Computed values

PBE+D3(BJ) predicts that WMoSe2Te2 (space group No. 156) ((0001) biaxial strain, ε = -1.5%) has a directionally averaged hole effective mass (harmonic mean) of 1.196 m_0, a strain energy per atom of 6.264 meV per atom and an avg. in-plane stress (+ = tension) of -3.027 GPa.
PET-OMat-S (machine-learned potential) gives HfZrMo2Si2 (space group No. 26) ((001) biaxial strain, ε = -1.6%) a volume per atom of 16 A^3/atom.
PBE predicts that Ag3Zn3CdSn (space group Pmm2) (remark: doubtful: the k-mesh, or the interpolation on it, may be too coarse) has a near-Fermi-level density of states (DOS, window half-width ≈ 0.2 eV) of 0.301 states/eV per atom.
revTPSS gives Sn3V2S2Se8 (space group No. 156) a magnetic moment per atom of 0.2 μB/atom.